Computed values

Q: What does PBE+D3 give for monoclinic Ga4Se2STe3 (Cm) (remark: doubtful: it includes the strain energy of another functional's geometry)?
A: The mixing energy relative to Ga4Se3Te3 and Ga4S3Te3 in the Cm structure is -15.8 meV per atom.

Task: estimate the LDA result for Ga4SeS2Te3 (Cm) (remark: doubtful: it includes the strain energy of another functional's geometry).
Answer: mixing energy relative to Ga4Se3Te3 and Ga4S3Te3 in the Cm structure 20.41 meV per atom